Formula; Symmetry; Theory; Remark; Result
rhombohedral TiMoC; R-3m; DFT-PBEsol; -; heat of formation -0.5 eV per atom
CrB-type ZrAl; Cmcm; WC; doubtful; mean magnitude of the group velocity on the Fermi surface 3.842 10⁵ m/s